{"formula": "Cl5 O6 Si2 Tb3", "sg": "C2/m", "xc": "r2SCAN", "3p orbital population per Cl atom (occupied states)": 5.5, "normalized first moment of the occupied Cl 3p projected density of states about the VBM [eV]": -1.15}
{"formula": "F5 Pd1 Rb2", "sg": "P4/mmm", "xc": "HSE06", "calculated band-gap energy [eV]": 2.97}
{"formula": "Ag1 La4 N1", "sg": "Pmmn", "xc": "r2SCAN", "calculated band-gap energy [eV]": 0.00}
{"formula": "Cl3 Cr1 F1 Rb2", "sg": "Immm", "xc": "r²SCAN+U+rVV10", "me* [m₀]": 3.20}
{"formula": "Be2 Cs1 H1 O8 P2", "sg": "P-1", "xc": "r2SCAN", "elastic constant C11 [GPa]": 103, "elastic constant C12 [GPa]": 25.9, "elastic constant C13 [GPa]": 23.9, "elastic constant C22 [GPa]": 142, "elastic constant C23 [GPa]": 39.7, "elastic constant C33 [GPa]": 101}
{"formula": "F6 Mg1 Na1 Rb2", "sg": "Fm-3m", "xc": "r2SCAN", "interband ε2 at 0.5 eV": 2.7, "interband ε2 at 0.75 eV": 0.89, "interband ε2 at 1 eV": 0.32, "interband ε2 at 1.25 eV": 0.11, "interband ε2 at 1.5 eV": 0.63, "interband ε2 at 2 eV": 0.02}
{"formula": "Ge3 In6 Ni5 Y7", "sg": "P-6", "xc": "r2SCAN", "N_4d(EF) of Y in states/(eV·Y atom)": 0.44, "N_3d(EF) of Ni in states/(eV·Ni atom)": 0.27, "N_5s(EF) of In in states/(eV·In atom)": 0.017, "N_5p(EF) of In in states/(eV·In atom)": 0.27, "N_4s(EF) of Ge in states/(eV·Ge atom)": 0.010, "N_4p(EF) of Ge in states/(eV·Ge atom)": 0.19}
{"formula": "Cl1 F2 Ge1 Rb1", "sg": "P21/m", "xc": "r²SCAN+rVV10", "average atomic basin volume of rubidium from Bader analysis [Å³]": 26.9, "average atomic basin volume of germanium from Bader analysis [Å³]": 19.0, "average atomic basin volume of chlorine from Bader analysis [Å³]": 31.1, "average atomic basin volume of fluorine from Bader analysis [Å³]": 17.5}